Calculations on amorphous Ti₃₆Si₅₄C₁₀ (a-Ti₃₆Si₅₄C₁₀) (quenched from the melt) with GGA-PBEsol (remark: some light atoms bonded to each other; a learned potential made the glass) yield a shortest C–C distance of 1.42 angstrom, a minimum C–Ti interatomic distance of 2.00 angstrom, a minimum C–Si interatomic distance of 1.84 angstrom, a shortest Ti–Ti distance of 2.69 angstrom, a minimum Ti–Si interatomic distance of 2.39 angstrom and a shortest Si–Si distance of 2.30 angstrom.